Computed values

C9H10BrNO4S in P-1; r2SCAN+rVV10; N 2p orbital occupancy per atom: 3.8; barycentre of the filled part of the N 2p band referenced to the valence band edge E_v: -4.43 eV; S 3p orbital occupancy per atom: 1.5; barycentre of the filled part of the S 3p band referenced to the valence band edge E_v: -6.99 eV; Br 4p orbital occupancy per atom: 5.0; barycentre of the filled part of the Br 4p band referenced to the valence band edge E_v: -2.14 eV
Ca8AuBi5 in I-4; r2SCAN+rVV10; Au 5d orbital occupancy per atom: 9.9; barycentre of the filled part of the Au 5d band referenced to the valence band edge E_v: -4.24 eV; Bi 6s orbital occupancy per atom: 1.8; barycentre of the filled part of the Bi 6s band referenced to the valence band edge E_v: -10.12 eV; Bi 6p orbital occupancy per atom: 4.9; barycentre of the filled part of the Bi 6p band referenced to the valence band edge E_v: -1.52 eV
CaLaSn6 in P4/mmm; DFT (r2SCAN); La 5d orbital occupancy per atom: 2.4; normalized first moment of the occupied La 5d projected density of states about E_F: -2.94 eV; La 4f orbital occupancy per atom: 0.2; normalized first moment of the occupied La 4f projected density of states about E_F: -1.33 eV; Sn 5s orbital occupancy per atom: 1.6; normalized first moment of the occupied Sn 5s projected density of states about E_F: -7.04 eV
Ca4AsTe2Br in P2/m; r2SCAN+rVV10; Te 5p orbital occupancy per atom: 5.4; barycentre of the filled part of the Te 5p band referenced to the valence band edge E_v: -2.28 eV; Br 4p orbital occupancy per atom: 5.7; barycentre of the filled part of the Br 4p band referenced to the valence band edge E_v: -5.25 eV
LiPaSn2S5 in Cmc2_1; r2SCAN+rVV10; Pa 6d orbital occupancy per atom: 2.7; Pa 5f orbital occupancy per atom: 1.6; barycentre of the filled part of the Pa 5f band referenced to the valence band edge E_v: -2.25 eV; Sn 5s orbital occupancy per atom: 1.8; barycentre of the filled part of the Sn 5s band referenced to the valence band edge E_v: -5.50 eV; Sn 5p orbital occupancy per atom: 1.6
Ba2SeO5 in I4mm; DFT (r2SCAN); Ba 5p orbital occupancy per atom: 5.9; barycentre of the filled part of the Ba 5p band referenced to the valence band edge E_v: -10.86 eV; Se 4p orbital occupancy per atom: 1.4; barycentre of the filled part of the Se 4p band referenced to the valence band edge E_v: -5.61 eV; O 2p orbital occupancy per atom: 5.1; barycentre of the filled part of the O 2p band referenced to the valence band edge E_v: -2.21 eV
Cs2Pa3PuO12 in R-3m; DFT (r2SCAN); Cs 5p orbital occupancy per atom: 5.9; barycentre of the filled part of the Cs 5p band referenced to the valence band edge E_v: -6.91 eV; Pa 6d orbital occupancy per atom: 1.5; barycentre of the filled part of the Pa 6d band referenced to the valence band edge E_v: -2.82 eV; Pa 5f orbital occupancy per atom: 1.5; barycentre of the filled part of the Pa 5f band referenced to the valence band edge E_v: -1.56 eV
C24H32N2NiO10 in P-1; r2SCAN+rVV10; C 2p orbital occupancy per atom: 2.7; barycentre of the filled part of the C 2p band referenced to the valence band edge E_v: -5.14 eV; O 2p orbital occupancy per atom: 4.8; barycentre of the filled part of the O 2p band referenced to the valence band edge E_v: -4.19 eV
HfSnF6 in C2/m; DFT (r2SCAN); F 2p orbital occupancy per atom: 5.6; barycentre of the filled part of the F 2p band referenced to the valence band edge E_v: -3.91 eV
CaCuAs2 in Pnma; DFT (r2SCAN); Cu 3d orbital occupancy per atom: 9.7; normalized first moment of the occupied Cu 3d projected density of states about E_F: -3.07 eV; As 4s orbital occupancy per atom: 1.8; normalized first moment of the occupied As 4s projected density of states about E_F: -10.73 eV; As 4p orbital occupancy per atom: 4.0; normalized first moment of the occupied As 4p projected density of states about E_F: -2.86 eV
Y2Ir4AlGe3 in P-4m2; DFT (r2SCAN); Y 4d orbital occupancy per atom: 2.0; normalized first moment of the occupied Y 4d projected density of states about E_F: -2.90 eV; Ir 5d orbital occupancy per atom: 8.1; normalized first moment of the occupied Ir 5d projected density of states about E_F: -3.12 eV; Al 3p orbital occupancy per atom: 2.0; normalized first moment of the occupied Al 3p projected density of states about E_F: -4.02 eV
Ta4AlC3 in P6_3/mmc; DFT (r2SCAN); Ta 5d orbital occupancy per atom: 3.8; normalized first moment of the occupied Ta 5d projected density of states about E_F: -4.48 eV; Al 3p orbital occupancy per atom: 2.2; normalized first moment of the occupied Al 3p projected density of states about E_F: -3.75 eV; C 2p orbital occupancy per atom: 3.3; normalized first moment of the occupied C 2p projected density of states about E_F: -5.40 eV
Ti3FeRh2 in Cmmm; DFT (r2SCAN); Ti 3d orbital occupancy per atom: 2.8; normalized first moment of the occupied Ti 3d projected density of states about E_F: -2.58 eV; Fe 3d orbital occupancy per atom: 6.9; normalized first moment of the occupied Fe 3d projected density of states about E_F: -2.18 eV; Rh 4d orbital occupancy per atom: 8.3; normalized first moment of the occupied Rh 4d projected density of states about E_F: -3.70 eV
Fe2CoGaN in P4/mmm; DFT (r2SCAN); Ga 4p orbital occupancy per atom: 2.5; normalized first moment of the occupied Ga 4p projected density of states about E_F: -4.11 eV; N 2p orbital occupancy per atom: 4.3; normalized first moment of the occupied N 2p projected density of states about E_F: -7.17 eV
C8H10Cl2O4Pb2 in P21/c; r2SCAN+rVV10; C 2p orbital occupancy per atom: 2.7; barycentre of the filled part of the C 2p band referenced to the valence band edge E_v: -4.36 eV; O 2p orbital occupancy per atom: 4.7; barycentre of the filled part of the O 2p band referenced to the valence band edge E_v: -3.25 eV; Cl 3p orbital occupancy per atom: 5.5; barycentre of the filled part of the Cl 3p band referenced to the valence band edge E_v: -1.61 eV
BaAu4Ga2Al in R-3m; DFT (r2SCAN); Ba 5p orbital occupancy per atom: 6.0; normalized first moment of the occupied Ba 5p projected density of states about E_F: -13.77 eV; Au 5d orbital occupancy per atom: 9.6; normalized first moment of the occupied Au 5d projected density of states about E_F: -5.14 eV; Ga 4s orbital occupancy per atom: 1.5; normalized first moment of the occupied Ga 4s projected density of states about E_F: -6.08 eV